Simulation summary

DFT (PBEsol) predicts that cubic Ca6Fe2O in Fm-3m has a lowest optical-branch frequency at the BZ center (negative for an imaginary mode) of -200.9 cm⁻¹.
MACE-MPA-0 (machine-learned potential) gives orthorhombic IrCr2SbO8 in Cmmm a lowest optical-branch frequency at the BZ center (negative for an imaginary mode) of 108.2 cm⁻¹.
rVV10 predicts that rhombohedral BiSb2Te4 in R-3m has a lowest optical-branch frequency at the BZ center (negative for an imaginary mode) of 37.90 cm⁻¹.
DFT (PBEsol) gives cubic ordered W0.0625Mo0.9375 in Pm-3m a lowest optical-branch frequency at the BZ center (negative for an imaginary mode) of 125.5 cm⁻¹.
PET-OMat-S (machine-learned potential) predicts that tetragonal Fe2PtAlC in P4/mmm has a lowest optical-branch frequency at the BZ center (negative for an imaginary mode) of 45.30 cm⁻¹.
PET-OMat-S (machine-learned potential) predicts that tetragonal Li8Ga in I4/mmm (remark: doubtful: it relaxed to a cell whose proportions differ from the given one's by over 8%) has a lowest optical-branch frequency at the BZ center (negative for an imaginary mode) of 120.5 cm⁻¹.
PET-OMat-S (machine-learned potential) predicts that monoclinic In3GaTa4O16 in C2 has a lowest optical-branch frequency at the BZ center (negative for an imaginary mode) of 87.07 cm⁻¹.
rVV10 gives monoclinic SnIrSSe3 in Pm a lowest optical-branch frequency at the BZ center (negative for an imaginary mode) of 75.27 cm⁻¹.
PET-OMat-S (machine-learned potential) gives tetragonal MnFe2Pt2Co5 in P4mm a lowest optical-branch frequency at the BZ center (negative for an imaginary mode) of 60.17 cm⁻¹.
PET-OMAD-S (machine-learned potential) gives Lu3Rh2Pt in P4/mmm a lowest optical-branch frequency at the BZ center (negative for an imaginary mode) of 50.83 cm⁻¹.
PET-OMAD-S (machine-learned potential) gives ScZrP2 in P4/mmm a lowest optical-branch frequency at the BZ center (negative for an imaginary mode) of 131.8 cm⁻¹.
MEAM (force field) gives Ti7Ni in Im-3m a lowest optical-branch frequency at the BZ center (negative for an imaginary mode) of -70.29 cm⁻¹.
SevenNet-l3i5 (machine-learned potential) gives tetragonal Ag2Cu5 in I4/mmm (initial space group I4/mmm) a lowest optical-branch frequency at the BZ center (negative for an imaginary mode) of 69.62 cm⁻¹.
hybrid DFT (HSE06) predicts that tetragonal MgY3Al2 in P4/mmm has a lowest optical-branch frequency at the BZ center (negative for an imaginary mode) of 100.8 cm⁻¹.
SevenNet-l3i5 (machine-learned potential) predicts that rhombohedral KTmSe2 in R-3m has a lowest optical-branch frequency at the BZ center (negative for an imaginary mode) of 81.64 cm⁻¹.
MACE-MPA-0 (machine-learned potential) gives PdGa4 in Ccce a lowest optical-branch frequency at the BZ center (negative for an imaginary mode) of -44.42 cm⁻¹.